First-principles data

With r2SCAN meta-GGA, we obtain for TaV4Ga3 [Immm] a density of states within about 0.2 eV of the Fermi level of 0.593 states/eV per atom.

With WC, we obtain for Zn substituting for Al (site 6 of 10) in Ag3Al5 [P3m1] (10% Zn) a density of states within about 0.4 eV of the Fermi level of 0.349 states/eV per atom.